DFT results

| Compound | Symmetry | System | Method | Remark | Result |
|---|---|---|---|---|---|
| alpha-quartz SiO₂ | P3₂21 | Fe-on-Si substitution | r²SCAN | - | nearest-neighbour distance dNN of Fe (neighbour: O), charge +1 1.71 Å; Fe displacement from the ideal lattice site, charge state +1 0.06 Å; nearest-neighbour distance dNN of Fe (neighbour: O), charge 0 1.75 Å; Fe displacement from the ideal lattice site, charge state 0 0.09 Å; nearest-neighbour distance dNN of Fe (neighbour: O), charge -1 1.84 Å; Fe displacement from the ideal lattice site, charge state -1 0.15 Å |
| Si-terminated ZrSi₂(021) slab with Mo substituted at one Si site 5.6 Å below the surface | - | axes c < a < b, Mo relaxes off the site | BEEF-vdW on rescaled rev-vdW-DF2 geometries | the same calculation in rev-vdW-DF2 missed its lab check on pure metals | energy to replace one silicon atom with molybdenum using the elemental solids as reservoirs 1.95 eV |
| P at the (112̄4)[11̄00] symmetric tilt grain boundary of hcp Ru | - | substituting on the most open Ru site, one solute atom per 0.65 nm² | r²SCAN | this method missed its lab check | E_seg relative to a substitutional site in bulk Ru (negative if bound) -0.39 eV |
| one iridium atom on an unsupported 1H-WSe₂ monolayer with two neighbouring selenium vacancies on the upper side | - | at the transition state for passing through | r2SCAN+rVV10 | - | deformation energy of the sheet 3.29 eV |
| cubic BP | - | C-on-P substitution, charge -1, no free-carrier scattering, 1e20 defects/cm³ | PBEsol (partly with r2SCAN force constants) + T-matrix and Boltzmann transport | the same calculation in r2SCAN missed its lab check on dopants that give free carriers; from a small supercell, whose images affect the defect strongly | phonon thermal conductivity at 200 K 645 W/mK; phonon thermal conductivity at 400 K 265 W/mK; phonon thermal conductivity at 600 K 170 W/mK |
| commensurately strained Al₀.₂₅Ga₀.₇₅N on (0001) GaN | - | Ga atom (bonded to 4 N at 1.89 to 2.33 Å and 1 H at 1.94 Å; bonded to the added H; 1.7 Å into the Al0.25Ga0.75N from the interface at the N face (000-1) of GaN) at interstitial H (charge +1; 0.2 Å into the GaN from the interface at the N face (000-1) of GaN) in a stack | r2SCAN ΔSCF on HSE06 geometries | atoms' shifts narrowly missed their lab check; one small model of the interface; the alloy is an ordered stand-in | defect-induced shift in the Ga 2p binding energy of the same atom 1.10 eV |
| tetragonal (P42/nmc) ZrO2 with Gd on 12.5% of the cation sites and compensating vacancies on 3.12% of the O sites | - | clamped to the polar phase's (111) plane at -2% biaxial strain, in its own lowest orientation, one quasi-random Zr28Gd4O62 cell | r²SCAN | not checked against measurements; the tetragonal cell is distorted, and is tetragonal only on average | shortest axis of the pseudocubic unit cell 5.141 Å; middle pseudocubic lattice parameter 5.154 Å; longest pseudocubic lattice parameter 5.158 Å |
| LaYO₃ with the perovskite structure | - | stress-free, space group Pnma, pseudocubic axes a ≤ b ≤ c | DFT-LDA | the same calculation in PBEsol on the r2SCAN+rVV10 structure missed its lab check | optical dielectric constant along the a axis 4.76; ε∞ (E ∥ b) 4.76; clamped-ion dielectric constant in the c direction 4.49 |
| LiCu₂Ge | Fm3̄m | averaged over orientations, single crystal with fully diffuse surfaces | PBEsol + a Boltzmann size-effect model | not checked against measurements; its bulk resistivity comes from a calculation that missed its lab check | square-wire resistivity at 295 K and 5 nm linewidth 24.6 micro-ohm cm; square-wire resistivity at 295 K and 10 nm linewidth 15.6 micro-ohm cm; square-wire resistivity at 295 K and 20 nm linewidth 11.0 micro-ohm cm; square-wire resistivity at 295 K and 50 nm linewidth 8.30 micro-ohm cm |
| the gas-phase reaction cyclo[C(CH2CH3)CH2CH2CH2CH2CH] → cyclo[C(CH2CH3)CHCH2CH2CHCH] + H2 | - | - | PBE0-D3(BJ) | the same calculation in ωB97M-V missed its lab check on main-group barriers | ΔH‡ at 298 K for one step 246.6 kJ mol⁻¹; activation entropy at 298 K and 1 bar (one step) -2 J/(mol K) |
| Σ35 (513)[11-2] symmetric tilt grain boundary in diamond-cubic Ge | - | - | HSE | not checked against measurements | separation energy 2.11 J/m² |
| amorphous Ga-Zn oxide (Ga:Zn = 2:1) | - | Zn atom (neighbours O at 1.92, 1.97, 2.00 and 2.02 Å; nearest metal Zn at 3.08 Å; 4.44 Å from the defect) at an O vacancy (charge +1; the missing O was bonded to 2 Ga and 1 Zn; nearest metals Ga at 1.9 Å, Zn at 2.3 Å, Ga at 2.4 Å, Ga at 2.9 Å and Ga at 3.3 Å) | LAK on r2SCAN geometries | a learned potential made the glass; this form is never the stable one in HSE06 | spin-up minus spin-down s-electron count in the atomic PAW sphere 0.005 electrons; α minus β p-electron population in the atom's PAW sphere 0.003 electrons; d-projected spin population within the atomic PAW sphere 0.002 electrons |
| distorted 1T-NbTe₂ | - | r2SCAN structure, axes b < c < a | LAK | without dispersion, so weakly bound layers or chains may lie too far apart | resistivity scaling figure of merit ρλ (constant-λ approximation, from orientation-averaged σ) 42.4 ×10⁻¹⁶ Ω m² |
| La6Ge3I5 | C2/m | r2SCAN structure, axes b < c < a | LAK | without dispersion, so weakly bound layers or chains may lie too far apart | resistivity scaling figure of merit ρλ (constant-λ approximation, from orientation-averaged σ) 73.4 ×10⁻¹⁶ Ω m² |
| Mo(N(CH₃)₂)2* → Mo(N(CH₃)₂)* + N(CH₃)₂* on the Mo(110) surface | - | - | rev-vdW-DF2 | this method missed its lab check | ETS − EIS, with the adsorbed reactant as initial state 0.98 eV |
| Si–N bond cleavage by F⁻ in the silicon nitride cluster model Si(OH)₃-NH₂ in aqueous solution | - | 4 further explicit waters, etchant at 1 mol/L, associative path | LC-ωPBE-D3(BJ)/SMD//B3LYP-D4 | this method missed its lab check; the change with temperature is unreliable; ωB97M-V's Si-N barriers are far below those from measured etch rates | lg(k/s⁻¹) per bond from Eyring theory at 80 °C and c(etchant) = 1 mol/L 4.2 |